Within r²SCAN, monoclinic Hf2Mn3Nb [P2_1/m, #11] is found to have a density ρ of 10.99 g/cc, a decomposition energy ΔEd (compound minus competing phases) of 166 meV per atom, an atomisation energy per atom of 4.80 eV per atom and a DOS at the Fermi level of 0.49 per eV per atom. In the lab, K4SnO4 (P-1) shows a density of 3.12 g/cm³. K4SnO4 [P-1] was studied in r²SCAN, where its density ρ equals 3.13 g/cc, its decomposition energy ΔEd (compound minus competing phases) equals -99 meV per atom and its atomisation energy per atom equals 3.68 eV per atom. Within r²SCAN, orthorhombic Ba4OP2 [Cmce, #64] is found to have a density ρ of 4.66 g/cc, a decomposition energy ΔEd (compound minus competing phases) of -15 meV per atom and an atomisation energy per atom of 4.23 eV per atom. orthorhombic AgCaO4V [Pnma, #62] was studied in r²SCAN, where its density ρ equals 4.52 g/cc, its decomposition energy ΔEd (compound minus competing phases) equals -6 meV per atom and its atomisation energy per atom equals 5.41 eV per atom. orthorhombic Pd2Sn4Sr [Cmcm, #63] was studied in r2SCAN+rVV10, where its density ρ equals 7.91 g/cc, its decomposition energy ΔEd (compound minus competing phases) equals 19 meV per atom, its atomisation energy per atom equals 4.10 eV per atom and its DOS at the Fermi level equals 0.36 per eV per atom. As measured, BaO5Si2 (Pnma) has a density of 3.7 g/cm³ (orthorhombic, 298 K). orthorhombic BaO5Si2 [Pnma, #62] was studied in r²SCAN, where its density ρ equals 3.76 g/cc, its decomposition energy ΔEd (compound minus competing phases) equals -8 meV per atom and its atomisation energy per atom equals 6.37 eV per atom. Within r²SCAN, orthorhombic AuK3Te [Pnma, #62] is found to have a density ρ of 3.47 g/cc, a decomposition energy ΔEd (compound minus competing phases) of 92 meV per atom and an atomisation energy per atom of 2.43 eV per atom. orthorhombic Bi4La5Se [Immm, #71] was studied in r²SCAN, where its density ρ equals 7.58 g/cc, its decomposition energy ΔEd (compound minus competing phases) equals 12 meV per atom, its atomisation energy per atom equals 4.62 eV per atom and its DOS at the Fermi level equals 0.31 per eV per atom.